TaRuCN (space group P3m1) was studied in r²SCAN+D3(BJ), where its (ρλ)_ab equals 15.96 10⁻¹⁶ Ω m² and its c-axis resistivity–mean free path product equals 7.289 10⁻¹⁶ Ω m². La2C (space group R-3m) was studied in GGA-PBEsol, where its (ρλ)_ab equals 14.68 10⁻¹⁶ Ω m² and its c-axis resistivity–mean free path product equals 34.78 10⁻¹⁶ Ω m². Within r²SCAN, LaGa2 (space group P6/mmm) is found to have a (ρλ)_ab of 16.71 10⁻¹⁶ Ω m² and a c-axis resistivity–mean free path product of 24.64 10⁻¹⁶ Ω m². Pt2CuAl (space group I-4m2) was studied in GGA-PBEsol, where its (ρλ)_ab equals 15.26 10⁻¹⁶ Ω m², its c-axis resistivity–mean free path product equals 6.610 10⁻¹⁶ Ω m², its isotropic Poisson ratio (VRH) equals 0.402, its longitudinal sound speed in the polycrystalline material equals 4.357 km s⁻¹, its v_t (polycrystal) equals 1.763 km s⁻¹ and its Debye characteristic temperature from elastic data equals 247.5 K. hcp Mg ((0001) in-plane biaxial strain of +1.5%, no out-of-plane cell relaxation) was studied in r²SCAN, where its (ρλ)_ab equals 10.73 10⁻¹⁶ Ω m², its c-axis resistivity–mean free path product equals 9.896 10⁻¹⁶ Ω m², its total energy per atom referenced to zero strain equals 3.485 meV atom⁻¹ and its direction-averaged in-plane stress σ_ip (positive for tension) equals 1.396 GPa. hexagonal MgB2 was studied in LDA, where its (ρλ)_ab equals 8.158 10⁻¹⁶ Ω m² and its c-axis resistivity–mean free path product equals 10.38 10⁻¹⁶ Ω m². CsCl-type AuZn (under uniaxial strain of -0.5% in the [111] direction) was studied in PBE+D3, where its (ρλ)_ab equals 8.304 10⁻¹⁶ Ω m², its c-axis resistivity–mean free path product equals 8.083 10⁻¹⁶ Ω m², its total energy per atom referenced to zero strain equals 0.154 meV atom⁻¹ and its uniaxial stress (+ tensile, − compressive) equals -0.617 GPa. Within GGA-PBEsol, WMo2 (space group I4/mmm) (in the unit cell of TiMo2) is found to have a (ρλ)_ab of 6.581 10⁻¹⁶ Ω m² and a c-axis resistivity–mean free path product of 6.375 10⁻¹⁶ Ω m². Sc2C (space group R-3m) (in the unit cell of Y2C) was studied in GGA-PBEsol, where its (ρλ)_ab equals 11.09 10⁻¹⁶ Ω m² and its c-axis resistivity–mean free path product equals 100.7 10⁻¹⁶ Ω m². trigonal BaSi2 (space group P-3m1) was studied in r²SCAN, where its (ρλ)_ab equals 25.23 10⁻¹⁶ Ω m² and its c-axis resistivity–mean free path product equals 33.41 10⁻¹⁶ Ω m². Within GGA-PBE, epsilon-ZrH2 (space group I4/mmm) (under an applied pressure of 4 GPa) is found to have a (ρλ)_ab of 19.86 10⁻¹⁶ Ω m² and a c-axis resistivity–mean free path product of 17.99 10⁻¹⁶ Ω m². Within r²SCAN, NiAl (space group R-3m) is found to have a (ρλ)_ab of 11.14 10⁻¹⁶ Ω m² and a c-axis resistivity–mean free path product of 6.818 10⁻¹⁶ Ω m². Within GGA-PBEsol, VWCN (space group R3m) is found to have a (ρλ)_ab of 6.770 10⁻¹⁶ Ω m² and a c-axis resistivity–mean free path product of 24.12 10⁻¹⁶ Ω m². Within r²SCAN, AlAg (space group R-3m) is found to have a (ρλ)_ab of 8.053 10⁻¹⁶ Ω m² and a c-axis resistivity–mean free path product of 12.49 10⁻¹⁶ Ω m². InPd (space group P-6m2) (in the unit cell of LiPd) was studied in GGA-PBEsol, where its (ρλ)_ab equals 13.16 10⁻¹⁶ Ω m² and its c-axis resistivity–mean free path product equals 7.271 10⁻¹⁶ Ω m². Within r²SCAN, alpha-Ti ((0001) biaxial strain, ε = -2.4%) is found to have a (ρλ)_ab of 14.04 10⁻¹⁶ Ω m², a c-axis resistivity–mean free path product of 10.28 10⁻¹⁶ Ω m², a total energy per atom referenced to zero strain of 13.82 meV atom⁻¹ and a direction-averaged in-plane stress σ_ip (positive for tension) of -5.548 GPa.